Computed values

At the HISS level, NH₂-decorated Ge dangling bond with three Ge back-bonds near the Al₂O₃/Ge(001) interface (0.5 Å into the Ge from interface 2, the lower (001) face of Ge against Al2O3) (remark: one site in one model; the site was built around H, so may be tight; a lower structure may be missing; its depth differs with its charge; not checked against measurements) shows a NH₂-radical binding energy (bound if >0), q = 0 before and after binding of 2.82 eV, a binding energy (positive if bound) relative to a free NH₂ radical, Fermi level at the VBM of Ge of 2.82 eV, a ΔEb (positive if bound) vs. free •NH₂, EF = (E_VBM + E_CBM)/2 of Ge of 2.72 eV and an Eb (>0 bound, free NH₂ radical reference) with EF at the CBM of Ge of 2.25 eV.